Simulation summary

## CsGaF3 in P-3m1
DFT-r2SCAN results
mass per unit volume: 3.66 g/cc
cohesive energy of the solid: 4.01 eV atom⁻¹

## Ag2TaVO6 in Pmc21
DFT-r2SCAN results
mass per unit volume: 7.60 g/cc
cohesive energy of the solid: 5.55 eV atom⁻¹

## B2 YbRu
DFT-r2SCAN results
mass per unit volume: 12.32 g/cc
energy relative to the most stable decomposition products: 140 meV atom⁻¹
cohesive energy of the solid: 4.20 eV atom⁻¹
total DOS at the Fermi energy: 1.53 per eV per atom

## Cs2TeF6 in Fm-3m
r²SCAN+rVV10 results
mass per unit volume: 4.42 g/cc
cohesive energy of the solid: 3.68 eV atom⁻¹